{"compound": "Al2Ga2AsPSb2", "space_group": "Pm", "method": "DFT (PBE)", "E_f [eV per atom]": -0.25}
{"compound": "SnCdO2", "space_group": "P4mm", "method": "mBJ", "computed Eg (direct) [eV]": 1.739}